Calculated properties

Within r2SCAN+U, NiTi2O5 in C2/c is found to have a largest atomic moment of 1.69 μB, a magnetisation of 0.00 T and a lead of parallel spins over the best other order of -3 meV per magnetic atom.
Within r2SCAN+U, Ca6ZnMnO8 in P4/mmm is found to have a largest atomic moment of 4.37 μB, a magnetisation of 0.00 T and a lead of parallel spins over the best other order of -14 meV per magnetic atom.